DFT results

| Compound | Symmetry | Method | Mixing energy relative to Ag2GeS2Te and Cu2GeS2Te in the Imm2 structure [meV per atom] |
|---|---|---|---|
| Cu3AgGe2S4Te2 | P1, #1 | SG4 | 2.893 |